Within HISS, substitutional silver on the silicon site (Ag_Si) in α-quartz silica [P3_221] (total magnetic moment 1 μB for q = -2 and 0 μB for q = -3, metastable configuration at q = -3) (remark: an unsure charge correction; such values missed their lab check) is found to have an energy released on relaxing charge state -2 from the equilibrium geometry of charge state -3 to its own of 2.02 eV and an energy released on relaxing charge state -3 from the equilibrium geometry of charge state -2 to its own of 1.54 eV.